Computed values

Rh₃Nb₂Ta [P4/mmm] / DFT (r2SCAN) / ε_2^inter(0.5 eV): 48 / ε_2^inter(0.75 eV): 29 / ε_2^inter(1 eV): 21 / ε_2^inter(1.25 eV): 18 / ε_2^inter(1.5 eV): 19 / ε_2^inter(2 eV): 34